Computed values

Formula & System & Theory & Remark & Valence band maximum below the vacuum level [eV] \\
\hline
Ga₅InTe₆ & two-dimensional structure, strained +2.4% along both in-plane axes & r2SCAN & - & 5.4 \\
GeSb2Se2Te2 & sheet & r2SCAN & doubtful & 5.3 \\